DFT results

Compound; System; Functional; Remark; Shortest bond from adsorbate S to surface Hf [Å]; Shortest hydrogen bond (N-H···S, from the surface's H to the acceptor) [Å]
EtSH adsorbed on aminated monoclinic HfO2(001), with 3.8 bridging NH2 and 3.8 bridging OH per nm²; undissociated, 0.95 molecules/nm²; r2SCAN+rVV10; the surface is metastable, as it has a lower form; 2.98; 2.41